Calculated properties

Ti5NiGa4 intermetallic (P4/mmm)
functional: DFT-r2SCAN
bulk modulus: 131 GPa

Y2Co17C (yttrium cobalt carbide) (C2/m)
functional: DFT-r2SCAN
magnetisation: 1.36 T
spin polarisation at Fermi level: -57 %

Li2V3Si3O10 (C2/c)
functional: r²SCAN+U
electrons per atom (filled shells, V 3d): 3.5
band centre from the valence band top (filled shells, V 3d): -0.89 eV
electrons per atom (filled shells, Si 3p): 0.9
band centre from the valence band top (filled shells, Si 3p): -7.33 eV
electrons per atom (filled shells, O 2p): 5.2
band centre from the valence band top (filled shells, O 2p): -5.69 eV

Y2Co3Ru3B4 (P2/m)
functional: DFT-r2SCAN
electrons per atom (filled shells, Y 4d): 2.1
band centre from the Fermi level (filled shells, Y 4d): -2.58 eV
electrons per atom (filled shells, Co 3d): 7.8
band centre from the Fermi level (filled shells, Co 3d): -2.10 eV
electrons per atom (filled shells, Ru 4d): 7.3
band centre from the Fermi level (filled shells, Ru 4d): -2.76 eV

Sc2RuSn2 intermetallic (C2/m)
functional: DFT-r2SCAN
states at the Fermi level: 0.45 per eV per atom

BaHf2N3 (barium hafnium nitride) (Immm)
functional: DFT-r2SCAN
wavelength (dip in reflectance): 510 nm
reflectance (dip in reflectance): 17 %

RhPt9Ga2 (P4/mmm)
functional: DFT-r2SCAN
bulk modulus: 246 GPa

Ba2AuF6 (Cmce)
functional: DFT-r2SCAN
net moment: 0.11 μB per atom